formula, symmetry, functional, largest spin moment within a sphere [μB], mean spin splitting in the top 1 eV of filled states [eV], mean spin splitting in the bottom 1 eV of empty states [eV], best other order less best altermagnet [meV per magnetic atom]
orthorhombic cesium manganese gallium fluoride (CsMnGaF₆), "Imma, No. 74", r2SCAN+U, 4.22, 0.011, 0.007, 0.2